## La3BN4 [Cmc21]
r²SCANh results
formation enthalpy: -1.6 eV per atom

## Ba2La3Ti3O12 [P4/mmm]
PBE results
formation enthalpy: -3.1 eV per atom

## MoBe [No. 63]
r2SCAN results
formation enthalpy: -0.2 eV per atom

## LaMnSiSb [No. 139]
r2SCAN results
formation enthalpy: -0.7 eV per atom

## Li2VO3 [No. 70]
r²SCAN+U results
formation enthalpy: -2.5 eV per atom

## SrCa(BH4)3F [No. 20]
r2SCAN results
formation enthalpy: -0.7 eV per atom

## La5Lu3Hf8O28 [No. 6]
r²SCANh results
formation enthalpy: -3.8 eV per atom

## layered LiVO2 [R-3m]
r²SCAN+U+rVV10 results
formation enthalpy: -2.5 eV per atom

## RbAuSe [No. 51]
r2SCAN results
formation enthalpy: -0.8 eV per atom

## NaMnCrBr6 [No. 216]
r²SCAN+U results
formation enthalpy: -1.1 eV per atom

## KIrPtB2 [No. 43]
PBE results
formation enthalpy: -0.2 eV per atom

## AlVO4 [No. 109]
r2SCAN results
formation enthalpy: -2.8 eV per atom

## Eu3Lu4O9 [No. 12]
r2SCAN results
formation enthalpy: -3.5 eV per atom

## CsHg [No. 2]
PBE results
formation enthalpy: -0.2 eV per atom

## Li2ZrF6 [No. 136]
r2SCAN results
formation enthalpy: -3.7 eV per atom

## La2Cd3As4 [No. 156]
r2SCAN results
formation enthalpy: -0.9 eV per atom